## tetragonal AsLaNRu (space group P4/nmm)
r2SCAN+SOC results
remark: doubtful: it includes the strain energy of another functional's geometry
formation energy: -1.0 eV/atom

## tetragonal Ag2AlGaS4 (space group I-4)
GGA-PBEsol results
formation energy: -0.6 eV/atom

## SnGeS4 (space group Pc)
r2SCAN meta-GGA results
formation energy: -0.4 eV/atom

## MnCo5P (space group P4/mmm)
PET-OMat-S (machine-learned potential) results
formation energy: -0.1 eV/atom

## cubic CuF6PdRb2 (space group Fm-3m)
SevenNet-l3i5 (machine-learned potential) results
formation energy: -2.0 eV/atom

## GaAl3As2P2 (space group P3m1)
r2SCAN meta-GGA results
formation energy: -0.6 eV/atom

## monoclinic Br2I2In2Pb (space group C2/m)
DFT-LDA results
remark: doubtful: it includes the strain energy of another functional's geometry
formation energy: -0.8 eV/atom

## rhombohedral ordered Pd3Te0.5Se1.5 (space group R3)
PET-OMat-S (machine-learned potential) results
formation energy: -0.3 eV/atom

## tetragonal NbRu3TaTi (space group P4mm)
PBEsol+SOC results
remark: doubtful: it includes the strain energy of another functional's geometry
formation energy: -0.4 eV/atom

## rhombohedral BaCu2Mg (space group R-3m)
DFT-LDA results
formation energy: 0.0 eV/atom

## Mo3N (space group P-6m2)
r2SCAN+SOC results
formation energy: -0.1 eV/atom

## monoclinic Ba2BrCl3H2 (space group Pm)
GGA-PBEsol results
formation energy: -1.9 eV/atom